formula, space group, method, a-axis length [Å], lattice constant c [Å], measured
tetragonal titanium telluride (Ti₅Te₄), #87, r2SCAN meta-GGA, 10.20, 3.759, "a = 10.16, c = 3.772 Å (Ti5Te4 type, tI18)"